{"formula": "wurtzite GaN doped with 33.3% Sc on the cation sites", "case": "single-domain (0001) epitaxial film, +1% biaxial strain, alloy modeled by one Ga₃₂Sc₁₆N₄₈ SQS", "xc": "PBEsol", "remark": "not checked against measurements", "piezoelectric coefficient e33 [C m⁻²]": 2.08, "piezoelectric coefficient e31 [C m⁻²]": -0.50, "piezoelectric coefficient e15 [C m⁻²]": -0.20, "effective thin-film piezoelectric coefficient e31,f [C m⁻²]": -1.72}
{"formula": "second transition state in the aqueous cleavage of the Si-O bond of Si(C3H7)(OH)2-OSiH3 (a cluster model of a low-k film or a silane's monolayer) by HF", "case": "3 further explicit waters, etchant at 1 mol/L, associative path; at this point: H transfer", "xc": "ωB97M-V/SMD//B3LYP-D4", "Wiberg index of the scissile Si–O bond to the leaving group": 0.41, "IAO partial charge of the central Si [e]": 1.81, "q_IAO(leaving O) [e]": -0.92}
{"formula": "bare TiSi₂ (C54) (001)", "case": "HfCl4 adsorbed on a full inhibitor layer of acetic acid (bound by AcOH → C2H3O2* + H*; 3.2 per nm²), 10 Pa gas pressure, 1.57 nm² cell", "xc": "transition-state theory on rev-vdW-DF2//r2SCAN+rVV10", "remark": "not checked against measurements; the slab has a lower form; with estimated vibrations", "log10(equilibrium coverage) of the molecularly adsorbed species at 250 °C, as a fraction of sites and with reactions neglected": -0.5}
{"formula": "a-SiO₂ with an OH site density of 4.1 sites/nm²", "case": "reaction O-[C4H12NSi]* + MoO2Br2 → O-MoOBr2(O[C4H12NSi])* at a full inhibitor layer of bis(dimethylamino)dimethylsilane (bound by SiMe2(NMe2)2 + H* → SiC4H12N* + C2H7N; 2.1 per nm²), less one molecule per cell,, 10 Pa gas pressure, 1.45 nm² cell", "xc": "transition-state theory on rev-vdW-DF2//r2SCAN+rVV10", "remark": "not checked against measurements; an unconfirmed saddle; one patch of a glass that a learned potential made; the reference layer relaxed to a lower form; the slab has a lower form; with estimated vibrations", "lg(k/s⁻¹) for the reaction starting from the adsorbed state, 400 °C": 0.1}
{"formula": "transition state in the aqueous cleavage of the Ge-H bond of Ge(SiH3)2(OH)-H (a cluster model of SiGe) by HF2⁻", "case": "3 further explicit waters, etchant at 1 mol/L, direct path with no adduct; at this point: Ge-F forms, Ge-H breaks and H transfer", "xc": "ωB97M-V/SMD//B3LYP-D4", "Wiberg index of the scissile Ge–H bond to the leaving group": 0.40, "IAO partial charge of the central Ge [e]": 0.73, "q_IAO(leaving H) [e]": -0.30, "Wiberg bond index of the forming Ge–F bond": 0.37}
{"formula": "fcc Ir Σ3(111)[1-10] symmetrical tilt grain boundary with O solute", "case": "areal solute density 1/0.77 nm⁻²", "xc": "RPBE", "remark": "only its sign in r2SCAN was checked against measurements", "solute-induced change in the work of separation per solute atom in the Rice-Wang model, lowest-energy site on either fracture surface (negative = embrittling) [eV]": -3.54}
{"formula": "an isolated pair of neutral Ti and Sn atoms", "case": "lowest electronic state found, head-on collision, by centre-of-mass energy", "xc": "scalar-relativistic r2SCAN", "remark": "not checked against measurements", "r_min at 300 eV [Å]": 0.845, "r_min at 1000 eV [Å]": 0.607, "r_min at 3000 eV [Å]": 0.4203}
{"formula": "the gas-phase reaction SbH2(NH2) → SbH2 + NH2", "xc": "ωB97M-V//PBE0-D3(BJ)", "remark": "not checked against measurements", "enthalpy of bond dissociation at 298 K [kJ/mol]": 253.4, "reaction Gibbs free energy at 298 K and 1 bar [kJ/mol]": 210, "reaction Gibbs free energy at 500 K and 1 bar [kJ/mol]": 181, "reaction Gibbs free energy at 700 K and 1 bar [kJ/mol]": 152}
{"formula": "C in place of one Si atom 1.9 Å below the Si-terminated PtSi(011) surface", "case": "axes b < a < c, C relaxes off the site", "xc": "RPBE on rescaled rev-vdW-DF2 geometries", "remark": "the same calculation in rev-vdW-DF2 missed its lab check on pure metals", "ΔE_f(C_Si) vs. CH₄(g) − 2 H₂(g) and solid Si [eV]": 4.79, "solute segregation energy (zero at the corresponding site 5.1 Å deep, negative where this site is more stable) [eV]": -0.23}
{"formula": "hexagonal La₂O₃", "case": "interstitial Sb diffusion, path: the lowest for long-range travel within one plane, charge -1", "xc": "r2SCAN", "remark": "not checked against measurements", "lowest principal value of the migration dipole tensor, P_saddle − ⟨P_ground⟩ with the ground state averaged over its orientations (positive when it dilates the lattice) [eV]": 1.3, "intermediate principal component of the activation elastic dipole, saddle point minus orientation-averaged ground state (positive if it expands the crystal) [eV]": 2.7, "ΔP_max, largest principal elastic dipole of the transition state after subtracting the orientation-averaged ground-state dipole (positive for dilatation of the crystal) [eV]": 12.1}
{"formula": "gas-phase dissociation IrCp(CO)(NH3) → Ir(CO)(NH3) + Cp", "xc": "ωB97M-V//ωB97X-D3(BJ)", "remark": "not checked against measurements", "bond dissociation energy (BDE) at 0 K [eV]": 2.93}
{"formula": "InGaZnO₄ in a low-density amorphous state at 4.75 g/cm³", "case": "Ga atom (bonded to 5 O; 3.78 Å from the defect) at interstitial H (charge +1; as a hydroxyl; nearest metals Ga at 2.4 Å, In at 2.6 Å, Zn at 2.8 Å, Ga at 3.2 Å and Zn at 3.3 Å)", "xc": "LAK on r2SCAN geometries", "remark": "such values missed their lab check; a learned potential made the glass", "nuclear quadrupole coupling constant C_Q of ⁷¹Ga [MHz]": -7.1}